Simulation summary

yttrium phosphide YP$_{5}$ in P2$_{1}$/m; r2SCAN; density: 3.30 g cm⁻³; E$_{coh}$: 4.16 eV per atom
BeUO4 in I41/amd; r2SCAN; density: 7.89 g cm⁻³; energy above the lowest-energy combination of other phases: 62 meV/atom; E$_{coh}$: 6.53 eV per atom
potassium scandium telluride KScTe$_{2}$ in R-3m; r2SCAN+rVV10; density: 4.41 g cm⁻³; energy above the lowest-energy combination of other phases: -85 meV/atom; E$_{coh}$: 4.02 eV per atom
sodium lithium palladium selenide NaLiPdSe$_{2}$ in Cmc2$_{1}$; r2SCAN; density: 4.60 g cm⁻³; energy above the lowest-energy combination of other phases: 44 meV/atom; E$_{coh}$: 3.30 eV per atom
calcium palladium arsenide CaPd$_{2}$As$_{2}$ in I4/mmm; r2SCAN; density: 7.07 g cm⁻³; energy above the lowest-energy combination of other phases: 15 meV/atom; E$_{coh}$: 4.00 eV per atom; Fermi-level density of states: 0.35 per eV per atom
low-cristobalite AlPO4 in C2221; r2SCAN; density: 2.31 g cm⁻³; energy above the lowest-energy combination of other phases: 7 meV/atom; E$_{coh}$: 5.91 eV per atom; vs expt.: density = 2.28 g/cm³ (orthorhombic (pseudotetragonal), calculated from X-ray cell)
LiCdGa in Cmcm; r2SCAN; density: 5.96 g cm⁻³; E$_{coh}$: 2.02 eV per atom; Fermi-level density of states: 0.29 per eV per atom
B1 O3 Sb1 in P2$_{1}$/c; PBEsol; density: 4.20 g cm⁻³
Cl3 H1 S3 Zr2 in P1; r2SCAN+rVV10; density: 2.98 g cm⁻³; E$_{coh}$: 4.69 eV per atom
cesium titanium sulfide Cs$_{2}$TiS$_{3}$ in Cmcm; r2SCAN+rVV10; density: 3.70 g cm⁻³; energy above the lowest-energy combination of other phases: -78 meV/atom; E$_{coh}$: 4.28 eV per atom
LiAl$_{2}$ intermetallic in I4/mmm; PBEsol; density: 2.05 g cm⁻³; Fermi-level density of states: 0.32 per eV per atom
Lu2PtI2 in R-3m; r2SCAN+rVV10; density: 8.78 g cm⁻³; energy above the lowest-energy combination of other phases: 51 meV/atom; E$_{coh}$: 4.95 eV per atom; Fermi-level density of states: 0.24 per eV per atom
Cl1 In1 S1 in R3m; r2SCAN+rVV10; density: 4.11 g cm⁻³; energy above the lowest-energy combination of other phases: 18 meV/atom; E$_{coh}$: 3.41 eV per atom
barium tantalum osmium phosphide BaTaOsP$_{2}$ in I-4m2; r2SCAN; density: 9.00 g cm⁻³; energy above the lowest-energy combination of other phases: 100 meV/atom; E$_{coh}$: 5.80 eV per atom; Fermi-level density of states: 0.47 per eV per atom
lithium iridium germanide LiIr$_{2}$Ge in Fm-3m; r2SCAN; density: 15.10 g cm⁻³; E$_{coh}$: 5.34 eV per atom; Fermi-level density of states: 0.213 per eV per atom
Hf2Zr2C3Cl2 in P-3m1; r2SCAN+rVV10; density: 7.66 g cm⁻³; energy above the lowest-energy combination of other phases: 22 meV/atom; E$_{coh}$: 7.15 eV per atom; Fermi-level density of states: 0.16 per eV per atom
LaSnTaO6 in P321; PBEsol; density: 7.31 g cm⁻³
MoGa4 in Im-3m; r2SCAN; density: 6.26 g cm⁻³; E$_{coh}$: 3.57 eV per atom; Fermi-level density of states: 0.042 per eV per atom
terbium telluride TbTe in Fm-3m; PBE; density: 8.06 g cm⁻³; energy above the lowest-energy combination of other phases: 14 meV/atom; Fermi-level density of states: 0.58 per eV per atom
Ni3 P1 Si5 in P3m1; r2SCAN; density: 4.84 g cm⁻³; energy above the lowest-energy combination of other phases: 96 meV/atom; E$_{coh}$: 4.80 eV per atom; Fermi-level density of states: 0.31 per eV per atom
platinum telluride PtTe$_{2}$ in P-3m1; r2SCAN+rVV10; density: 9.97 g cm⁻³; energy above the lowest-energy combination of other phases: -80 meV/atom; E$_{coh}$: 4.14 eV per atom; Fermi-level density of states: 0.40 per eV per atom; vs expt.: density = 10.16 g/cm³ (moncheite)
Na$_{2}$CdPb intermetallic in F-43m; PBE; density: 5.74 g cm⁻³; energy above the lowest-energy combination of other phases: -9 meV/atom; E$_{coh}$: 1.62 eV per atom; Fermi-level density of states: 0.21 per eV per atom
lithium nickel iridium hydride Li$_{2}$NiIrH$_{6}$ in Fm-3m; r2SCAN; density: 6.06 g cm⁻³; energy above the lowest-energy combination of other phases: 43 meV/atom; E$_{coh}$: 3.21 eV per atom; Fermi-level density of states: 0.14 per eV per atom
tantalum nickel hydride TaNiH$_{3}$ in Cmcm; r2SCAN; density: 11.43 g cm⁻³; E$_{coh}$: 4.04 eV per atom; Fermi-level density of states: 0.246 per eV per atom